Simulation summary

1. a single W adatom on Ta(110) with Ir in a quarter of its top layer: transition-state theory on PBEsol with r2SCAN+rVV10's prefactor (remark: not checked against measurements; the added element's arrangement is assumed) single-path hopping rate in the most favourable direction at 25 °C 6e-20 s⁻¹, single-path hopping rate in the most favourable direction at 100 °C 1.5e-13 s⁻¹, single-path hopping rate in the most favourable direction at 250 °C 3e-06 s⁻¹, single-path hopping rate in the most favourable direction at 400 °C 0.033 s⁻¹
2. bilayer of a-ZrO$_{2}$ on top of a-Al$_{2}$O$_{3}$, O vacancy (charge +2; 0.1 Å into the amorphous Al2O3 from the interface; nearest its centre are O at 0.3 Å, Al at 1.8 Å and Zr at 2.2 Å) in a stack: PBEsol on HSE06 geometries (remark: atoms' shifts narrowly missed their lab check; one small model of the interface; includes a wider rearrangement of the stack; atoms move off their sites; the defect has rebonded away from its first site) defect-induced O 1s core-level binding energy shift (initial-state approximation, single atom at 2.9 Å from the defect centre, 2nd highest in value of 3 groups there) 0.45 eV, defect-induced ΔE$_{B}$(O 1s) (initial state, one atom 2.9 Å from the defect center, highest of 3 distinct values there) 0.66 eV, defect-induced ΔE$_{B}$(O 1s) (initial state, one atom 3.1 Å from the defect center, 3rd highest of 3 distinct values there) 0.21 eV, defect-induced O 1s core-level binding energy shift (initial-state approximation, single atom at 3.1 Å from the defect centre, 2nd highest in value of 3 groups there) 0.46 eV, defect-induced ΔE$_{B}$(O 1s) (initial state, one atom 3.1 Å from the defect center, highest of 3 distinct values there) 0.56 eV, defect-induced initial-state O 1s CLS of a single atom at 3.3 Å from the centre of the defect 0.28 eV
3. amorphous phase of In-Ga-Zn-O with 3:1:2 cation stoichiometry, In atom (bonded to 5 O; 3.87 Å from the defect) at interstitial H (charge +1; as a hydroxyl; nearest metals Zn at 2.4 Å, In at 2.5 Å, Zn at 2.7 Å, In at 2.8 Å and Ga at 2.8 Å): LAK on r2SCAN geometries (remark: such values missed their lab check, which had only other elements; a learned potential made the glass) nuclear quadrupole interaction constant C_Q(¹¹⁵In) -122 MHz
4. GaAlSb2 in P-4m2, B on Ga's site, an ordered alloy: HSE06 only stable charge state 0.00 e
5. one Mg atom on free-standing monolayer 1T-PtSe2 with one Pt vacancy, where it lands from above: r2SCAN+rVV10 (remark: the spin state depends on the k-mesh) Hirshfeld magnetic moment of Mg 0.00 Bohr magnetons, net spin moment 0.0 Bohr magnetons
6. formation of PtHBrCl₂(CO) from PtCl₂(CO) and HBr by gas-phase oxidative addition: ωB97M-V//ωB97X-D3(BJ) (remark: this method missed its lab check on activation energies) enthalpy barrier at 298 K with respect to the free reactants on the singlet potential energy surface -7.3 kJ mol⁻¹
7. CH$_{3}$CH$_{2}$CH$_{2}$C adsorbed on tetragonal MoSi$_{2}$(110) with mixed Mo/Si termination: rev-vdW-DF2 shortest interfacial C–Si bond, adsorbate C to surface Si 1.84 Å, shortest interfacial C–Mo bond, adsorbate C to surface Mo 2.46 Å, shortest interfacial H–Mo bond, adsorbate H to surface Mo 2.11 Å, largest C-C bond length inside the adsorbate 1.53 Å
8. Zn-doped Σ9 (114)[1$\bar{1}$0] symmetric tilt grain boundary of fcc Ir, 1.25 nm² per solute atom: r²SCAN (remark: only its sign was checked against measurements; the parted cell's thin grains changed as it relaxed) Rice-Wang strengthening energy per solute atom (positive = strengthening, negative = embrittling), solute left at its as-cleaved site -0.58 eV, change in work of separation per unit area (solute left in its as-cleaved position) -0.07 J/m^2
9. wurtzite ZnO co-doped with Na (8.33% of cation sites) and In (8.33% of cation sites), stress-free, single Zn$_{40}$Na$_{4}$In$_{4}$O$_{48}$ special quasirandom structure, collective polarization reversal through the hexagonal-BN-like intermediate: PBEsol (remark: not checked against measurements) polarisation switching barrier 76.4 meV per formula unit, energy of the switched state relative to the initial state, with the dopant sites unchanged 7.1 meV per formula unit, P$_{s}$ = ΔP/2 along the c axis 79.1 μC/cm²
10. (101) surface of α-cristobalite SiO$_{2}$ with 4.9 Q³ silanols per nm², reaction O-SiH2Me* + H2O → O-SiHMe(OH)* + H2 (co-reactant's ligand exchange; following O-H* + SiH3Me → O-SiH2Me* + H2; the grafted Si is bonded to one O of the surface), simulation cell of area 1.63 nm²: r2SCAN+rVV10 energy of the slab's highest occupied state with respect to vacuum after reaction and desorption of any gaseous byproduct -7.84 eV, E$_{LUMO}$ − E$_{vac}$ of the slab after reaction, with any gaseous byproduct removed -1.41 eV, change in outward dipole moment per cell from the pre-reaction to the post-reaction surface (any gaseous product removed) 0.02 e Å
11. O$_{3}$ on the pristine SrO-terminated (001) surface of tetragonal SrTiO$_{3}$, coverage 0.83 per nm², reacted: split into O (on O and Sr) and O2 (on Sr), 1 O-O bond opened: HSE06-D3//r2SCAN+rVV10 (remark: the real surface's reconstruction is left out; other products may be lower) reaction energy for chemisorption from the gas, with reaction at the surface (negative = exothermic) -1.76 eV
12. O diffusion in Rh toward the stepped (211) surface, 1.4 O/nm², most stable site at 2.15–4.3 Å depth → most stable site at depth ≤ 2.15 Å: rev-vdW-DF2 (remark: not checked against measurements; not the effective barrier, as the route passes a lower minimum that would trap the atom) saddle-point energy relative to the initial site, ZPE not included 1.24 eV